[r2SCAN+rVV10] BaK2MnO8V2 (space group P-3m1), Ba_{K}^× center, supercell of 28 atoms: net spin moment of the cell = 11 μB, largest spin moment on one atom = 4.262 μB